DFT results

formula & space group & case & functional & result \\
\hline
Ta-Mo compound Ta2Mo3 & I4/mmm, no. 139 & - & EAM (force field) & lowest zone-center optical phonon frequency (negative if imaginary) 91.35 cm-1 \\
Ti3Cu2Zn & P4/mmm & on the lattice of Sc3Cu2Zn & AM05 & near-Fermi-level density of states (DOS, window half-width ≈ 0.2 eV) 1.222 states/eV per atom; spin polarization P close to the Fermi level -23.67 %; maximum atom-resolved spin moment 0.659 Bohr magnetons \\
scandium indium nitride (ScInN2) & P-4m2, no. 115 & [001] axis strained uniaxially by +1.5% & SevenNet-l3i5 (machine-learned potential) & energy relative to the unstrained structure 0.793 meV atom⁻¹; uniaxial stress (tension positive) 1.133 GPa \\
copper scandium oxide (CuSc2O) & R3m, no. 160 & +3% (0001) biaxial strain, out-of-plane dimension fixed & HSE06 & lowest zone-center optical phonon frequency (negative if imaginary) 135.6 cm-1 \\